Simulation summary

Q: What does r²SCAN+rVV10 give for BrInSe in R3m, rhombohedral?
A: The electron density-of-states effective mass is 0.96 m_e, the m*e along the lightest axis is 0.41 m_e, the maximum directional electron effective mass is 0.56 m_e, the interband spacing to the next-higher band at the electron band edge is 2.97 eV, the hole density-of-states effective mass is 4.17 m_e and the lowest hole effective mass in any crystal direction is 0.83 m_e.